First-principles data

the gas-phase dissociation V(NtBu)H3⁻ → VH3⁻ + NtBu / ωB97M-V//ωB97X-D3(BJ) (remark: not checked against measurements; unsure, as CCSD(T) disagrees; the double hybrid and the other functionals disagree) / energy of dissociation at 0 K: 4.16 eV
zinc-blende cadmium telluride [F-43m], F_Te–V_Cd center, ground-state structure at each charge state q / DD-r2SCAN (remark: not checked against measurements) / (+/-) thermodynamic transition level above the valence band edge: 0.35 eV / pressure coefficient of ε(+1/-1) − EV: -74 meV/GPa / pressure coefficient of the energy separation from the (+1/-1) level up to the CBM: 157 meV/GPa